DFT results

[r2SCAN] amorphous InGaZnO4, O atom (bonded to 1 In, 1 Ga and 1 Zn; 1.81 Å from the defect) at an O vacancy (charge +2; the missing O was bonded to 2 In, 1 Ga and 1 Zn; nearest metals Ga at 2.1 Å, In at 2.4 Å, Zn at 2.6 Å, In at 2.8 Å and Zn at 3.2 Å) (remark: not checked against measurements; a learned potential made the glass; includes a lasting rearrangement of the glass; without the cell's charged background, about 0.2 eV higher per unit of positive charge; with the core hole its sign may differ): initial-state O 1s core-level binding energy shift relative to the O average in the defect-free film = 0.11 eV, initial-state O 1s core-level binding energy shift relative to the same atom in the defect-free structure = 0.12 eV